Calculated properties

| formula | space group | system | functional | remark | surface energy [J/m²] |
|---|---|---|---|---|---|
| Au3Ga3Li (01-15) | R3m | - | DFT-r2SCAN | - | 0.5 |
| CTiV2 (0 1 0) | Cmcm | - | DFT-r2SCAN | - | 2.7 |
| P2Pd15 (3-1-21) | R-3 | - | DFT-r2SCAN | - | 1.5 |
| Na8Tl7Ni8GaF48 | P312 | (10-10) surface | DFT-r2SCAN | may be polar | 0.7 |